First-principles data

1. K2Ga2O7B2 [P321]: r²SCAN shifted to the HSE06 gap ordinary index n_o at 589 nm (E ⊥ c) 1.60, index of refraction for c-polarized light (589 nm) 1.56
2. Bi2PdRuZr2 [I-42d]: r²SCAN shifted to the HSE06 gap ordinary index n_o at 589 nm (E ⊥ c) 5.80, index of refraction for c-polarized light (589 nm) 5.86
3. Sr2PO4I [P2_1/c]: r²SCAN shifted to the HSE06 gap 589 nm refractive index along an indicatrix axis inclined at 7° to a 1.77, n (λ = 589 nm, E nearly ⊥ ab) 1.77, refractive index for 589 nm light polarised parallel to the b-axis 1.80
4. Ag2ErHoSe4 [Cmm2]: r²SCAN shifted to the HSE06 gap refractive index n_a at 589 nm 3.07, refractive index for 589 nm light polarised parallel to the b-axis 3.07, index of refraction for c-polarized light (589 nm) 3.03
5. VPbCaCl6 [P-31c]: r²SCAN+U+rVV10 shifted to the HSE06 gap ordinary index n_o at 589 nm (E ⊥ c) 1.93, index of refraction for c-polarized light (589 nm) 1.91
6. Cs4KAg3F12 [I4/mmm]: r²SCAN shifted to the HSE06 gap ordinary index n_o at 589 nm (E ⊥ c) 3.37, index of refraction for c-polarized light (589 nm) 3.41
7. C8H8ClN3O5Ru [P-1]: r²SCAN+rVV10 shifted to the HSE06 gap refractive index at 40° from [001] at a wavelength of 589 nm 1.79, refractive index at 589 nm for light polarized at 49° to b 1.90, 589 nm refractive index along an indicatrix axis inclined at 36° to a 2.09
8. CsNaZn2P2 [P-3m1]: r²SCAN shifted to the HSE06 gap ordinary index n_o at 589 nm (E ⊥ c) 3.46, index of refraction for c-polarized light (589 nm) 2.70
9. UScSr2O6 [P2_1/c]: r²SCAN+U shifted to the HSE06 gap refractive index at 21° from [001] at a wavelength of 589 nm 2.01, refractive index for 589 nm light polarised parallel to the b-axis 2.01, 589 nm refractive index along an indicatrix axis inclined at 14° to a 2.02
10. HgBaNa2F8 [P2/m]: r²SCAN shifted to the HSE06 gap 589 nm refractive index along an indicatrix axis inclined at 23° to a 1.68, refractive index for 589 nm light polarised parallel to the b-axis 2.25, refractive index at 28° from [001] at a wavelength of 589 nm 2.21
11. YCsGeBr6 [P312]: r²SCAN+rVV10 shifted to the HSE06 gap ordinary index n_o at 589 nm (E ⊥ c) 1.95, index of refraction for c-polarized light (589 nm) 1.90
12. HgCu2SiSe4 [Pmn2_1]: r²SCAN shifted to the HSE06 gap refractive index n_a at 589 nm 3.23, refractive index for 589 nm light polarised parallel to the b-axis 3.22, index of refraction for c-polarized light (589 nm) 3.25
13. NpMnLiO6 [P4_2nm]: r²SCAN shifted to the HSE06 gap ordinary index n_o at 589 nm (E ⊥ c) 2.77, index of refraction for c-polarized light (589 nm) 2.84
14. Y5LiS8 [I-4]: r²SCAN shifted to the HSE06 gap ordinary index n_o at 589 nm (E ⊥ c) 2.76, index of refraction for c-polarized light (589 nm) 2.79
15. NiFr2P2 [Cmcm]: r²SCAN+rVV10 shifted to the HSE06 gap refractive index n_a at 589 nm 2.85, refractive index for 589 nm light polarised parallel to the b-axis 3.14, index of refraction for c-polarized light (589 nm) 3.77
16. GdLi3Sb2 [P-3m1]: r²SCAN shifted to the HSE06 gap ordinary index n_o at 589 nm (E ⊥ c) 3.92, index of refraction for c-polarized light (589 nm) 3.44
17. SrZn(OH)4·H2O [P-1]: r²SCAN shifted to the HSE06 gap refractive index at 589 nm for light polarized at 12° to b 1.57, refractive index at 31° from [001] at a wavelength of 589 nm 1.57, 589 nm refractive index along an indicatrix axis inclined at 57° to a 1.59
18. GaScNiO4 [Imma]: r²SCAN+U shifted to the HSE06 gap refractive index n_a at 589 nm 1.99, refractive index for 589 nm light polarised parallel to the b-axis 2.02, index of refraction for c-polarized light (589 nm) 2.01
19. PuLa3K4O8 [R-3m]: r²SCAN shifted to the HSE06 gap ordinary index n_o at 589 nm (E ⊥ c) 1.96, index of refraction for c-polarized light (589 nm) 1.82
20. NpH4I5 [P1]: r²SCAN+rVV10 shifted to the HSE06 gap 589 nm refractive index along an indicatrix axis inclined at 16° to a 1.77, refractive index at 589 nm for light polarized at 25° to b 2.20, refractive index at 52° from [001] at a wavelength of 589 nm 2.99
21. BiPaS4 [P2/m]: r²SCAN+rVV10 shifted to the HSE06 gap refractive index n_a at 589 nm 2.57, refractive index for 589 nm light polarised parallel to the b-axis 3.13, index of refraction for c-polarized light (589 nm) 3.25
22. PuLi2NaCl8 [P-1]: r²SCAN+rVV10 shifted to the HSE06 gap refractive index at 589 nm for light polarized at 28° to b 1.66, refractive index at 32° from [001] at a wavelength of 589 nm 1.85, 589 nm refractive index along an indicatrix axis inclined at 42° to a 1.97
23. K3H2At3 [P-1]: r²SCAN+rVV10 shifted to the HSE06 gap refractive index at 18° from [001] at a wavelength of 589 nm 1.80, refractive index at 589 nm for light polarized at 43° to b 1.81, 589 nm refractive index along an indicatrix axis inclined at 51° to a 1.83
24. Cu2CeTlF8 [I422]: r²SCAN+U shifted to the HSE06 gap ordinary index n_o at 589 nm (E ⊥ c) 1.37, index of refraction for c-polarized light (589 nm) 0.86
25. TlAgF4 [Cmmm]: r²SCAN shifted to the HSE06 gap refractive index n_a at 589 nm 2.21, refractive index for 589 nm light polarised parallel to the b-axis 1.97, index of refraction for c-polarized light (589 nm) 1.95
26. Ti2CrAg2S6 [C2/m]: r²SCAN shifted to the HSE06 gap refractive index at 18° from [001] at a wavelength of 589 nm 3.25, refractive index for 589 nm light polarised parallel to the b-axis 3.96, 589 nm refractive index along an indicatrix axis inclined at 18° to a 3.89
27. MoGaMgO4 [Imma]: r²SCAN+U shifted to the HSE06 gap refractive index n_a at 589 nm 2.22, refractive index for 589 nm light polarised parallel to the b-axis 2.09, index of refraction for c-polarized light (589 nm) 2.10
28. YCl3 [P-31c]: r²SCAN+rVV10 shifted to the HSE06 gap ordinary index n_o at 589 nm (E ⊥ c) 1.77, index of refraction for c-polarized light (589 nm) 1.73
29. TaNdO4 [P2_1/c]: r²SCAN shifted to the HSE06 gap refractive index at 39° from [001] at a wavelength of 589 nm 2.10, 589 nm refractive index along an indicatrix axis inclined at 49° to a 2.14, refractive index for 589 nm light polarised parallel to the b-axis 2.14
30. Ga4ZnAs4S [R3m]: r²SCAN shifted to the HSE06 gap ordinary index n_o at 589 nm (E ⊥ c) 3.48, index of refraction for c-polarized light (589 nm) 3.47
31. BiCoO5P [P2_1/c]: r²SCAN+U shifted to the HSE06 gap refractive index at 39° from [001] at a wavelength of 589 nm 1.95, refractive index for 589 nm light polarised parallel to the b-axis 1.99, 589 nm refractive index along an indicatrix axis inclined at 16° to a 1.99
32. CuTlCsCl6 [C2]: r²SCAN+rVV10 shifted to the HSE06 gap refractive index at 41° from [001] at a wavelength of 589 nm 1.70, 589 nm refractive index along an indicatrix axis inclined at 48° to a 1.81, refractive index for 589 nm light polarised parallel to the b-axis 1.82